{"formula": "acac loss from adsorbed Rh(acac)(CO)2, giving Rh(CO)2* and acac*, over Rh(111) at a precoverage of 6.4 CH3 per nm²", "case": "1.57 nm² cell, acac: acetylacetonate", "xc": "harmonic transition-state theory on rev-vdW-DF2", "remark": "this method missed its lab check on clean surfaces' barriers; any barrier to entering the layer is left out; DFT didn't follow the whole path; may be too fast, as any rise to the separated fragments isn't counted", "log10 of the unblocked reaction probability per gas-surface encounter at 300 °C (no blocking by the layer)": -10.4}
{"formula": "GaAlSb2", "sg": "P-4m2", "case": "interstitial W, an ordered alloy", "xc": "HSE", "remark": "a lower state may be missing; spin-orbit coupling matters here, and is left out; less sure for a partly filled d or f shell; this method missed its lab check", "ε(+/0) − Ev [eV]": 0.52, "donor ionization energy (+/0) [eV]": 0.57}
{"formula": "PH3 adsorbed on bare 4H-SiC(11-20)", "case": "coverage 0.93 per nm², intact", "xc": "RPBE-D3//r2SCAN+rVV10", "remark": "the same calculation in r2SCAN+rVV10 missed its lab check; at best metastable, as a reacted form is lower in r2SCAN+rVV10", "adsorption energy (negative if bound) [eV]": -1.29}
{"formula": "an As dangling bond (backed by two Ga and one In) near the interface of Al2O3 on In0.5Ga0.5As(110)", "case": "1.1 Å into the In0.5Ga0.5As from interface 2, the lower (110) face of In0.5Ga0.5As against Al2O3, total charge -1, reaction: As-H + H in a bond of the channel → bare As + H2", "xc": "r²SCAN", "remark": "one path at one site in one model; the reactants have a lower arrangement; not checked against measurements", "energy barrier from the initial state to the transition state [eV]": 0.46}
{"formula": "amorphous In-Ga-Zn oxide (In:Ga:Zn = 10:1:1)", "case": "O atom (bonded to 3 In at 2.01 to 2.19 Å), defect-free, quenched sample 6", "xc": "LAK on r2SCAN geometries", "remark": "such values missed their lab check; a learned potential made the glass", "¹⁷O quadrupole coupling C_Q (eQV_zz/h) [MHz]": -3.27}
{"formula": "ZnTe", "sg": "F-43m", "case": "interstitial Ag", "xc": "r2SCAN+rVV10 with HSE06 band edges", "remark": "a lower state may be missing; the guest may have taken a host atom's site; spin-orbit coupling matters here, and is left out; less sure for a partly filled d or f shell", "ε(+/−) − Ev [eV]": 1.92, "Ec − ε(+/−) [eV]": 0.41}
{"formula": "(V_N + H) near the interface of GaN(0001) with overlying Al2O3", "case": "6.2 Å from the Al2O3/N-face GaN(000-1) interface (interface 2), on the GaN side", "xc": "r²SCAN", "remark": "one site in one model; a metastable level in HSE06; the same calculation in HSE06 missed its lab check", "+1/0 trap level above the GaN valence band edge [eV]": 1.40}
{"formula": "MoSi2", "sg": "I4/mmm", "case": "cleavage through a sheet of Ru on Mo sites in the (001) plane, C11b structure, 2.44 Ru per nm² or 1 per 4 primitive cells of the plane, neutral cell, cut between atomic planes 1.33 Å apart, with Si outermost on both sides", "xc": "r2SCAN+rVV10 on r2SCAN geometries", "remark": "not checked against measurements", "change in relaxed cleavage energy per ruthenium atom (energy of segregation from the crystal to the cleaved surface, negative means embrittlement) [eV]": -0.79, "relative change in relaxed W_sep vs. the pure crystal [%]": -5.6, "relaxed cleavage energy (sum over both faces) [J/m2]": 5.17}
{"formula": "indium phosphide (InP)", "case": "Mn substitutional on In (MnIn), ground-state structure at each charge state q", "observed": "InP (F-43m): defect level above the valence band = 0.27 eV (for Mn, acceptor)", "xc": "HSE", "acceptor ionization energy (0/−) [eV]": 0.12, "linear pressure coefficient of ε(0/-1) − E_VBM [meV/GPa]": 7, "∂(E_CBM − ε(0/-1))/∂P [meV/GPa]": 81}
{"formula": "Cl-covered Si(110)", "case": "neutral N atom on Si's site, 1.25 nm² cell", "xc": "r2SCAN+rVV10", "remark": "includes a rearrangement of the surface; includes the strain of a crowded layer", "mean N–host bond length with N one atomic layer below the topmost layer [Å]": 1.99, "mean N–host bond length with N two atomic layers below the topmost layer [Å]": 2.00, "fourth-layer mean N–host bond length [Å]": 1.85}
{"formula": "Zr atom inserted into amorphous Si3N4", "case": "charge +4, Fermi level at the gap centre, ⟨lowest-energy site⟩ averaged over the simulation cells", "xc": "r²SCAN", "remark": "not checked against measurements; a learned potential made the glass; the guest binds to a flaw of the glass in some cells", "formation energy in the Zr-rich limit (bulk Zr reference) [eV]": 2.84, "solution energy relative to a free Zr atom [eV]": -2.83}
{"formula": "gallium nitride (GaN)", "case": "S–vacancy complex (SN–VGa), μ_tot(q = +1) = 3 μB, μ_tot(q = 0) = 2 μB, q = 0 in a metastable atomic configuration", "xc": "DD-r2SCAN", "remark": "the spin is unsure; such values missed their lab check", "vertical emission energy for radiative electron capture at charge state +1 [eV]": 1.59, "vertical photoionization energy for electron emission from charge state 0 [eV]": 2.86, "vertical emission energy for recombination of a valence band hole with the defect in charge state 0 [eV]": 0.83, "vertical excitation energy from the VBM to the defect level, initial charge state +1 [eV]": 2.11}